La₃AlO (Pm-3m, No. 221)
functional: r²SCAN+rVV10
r2SCAN full-QHA average linear CTE at 300 K: 9.9 ppm/K
fraction of the positive contribution to thermal expansion canceled by modes with negative Grüneisen parameters at 300 K (dispersion-corrected r2SCAN): 0.00 %